Crystal; Symmetry; Theory; Formation energy [eV per atom]
PtAu₃Sn₆; #156; DFT (r2SCAN); -0.2
Ca₂CoRuO₆; #14; r2SCAN+U; -2.1
Sr₂ScRuO₆; #14; DFT (r2SCAN); -2.8
CoTaF6; Fm-3m; r2SCAN+U; -2.9
Na₄Fe₂O₅; #2; DFT (r2SCAN); -1.6
RbPt₂O₃; #166; DFT (PBE); -0.7
KTl₂CuO₂; #58; r2SCAN+rVV10; -0.8
Cs₂Hg₂I₅Br; #5; DFT (r2SCAN); -1.0
Ca₄Ir; #227; DFT (r2SCAN); 0.0
NiF₃; #15; r2SCAN+U; -1.8
LiRh2Si; Fm-3m; DFT (r2SCAN); -0.9
Sc4NiPt; P21/m; DFT (r2SCAN); -0.7
PbIr₂Se₃; #4; r2SCAN+rVV10; -0.3
Li4MnFe3O8; C2/m; r2SCAN+U; -2.0
Tl3AlF6; Fm-3m; DFT (r2SCAN); -2.7
AgUF6; P42/mcm; r2SCAN+U; -3.1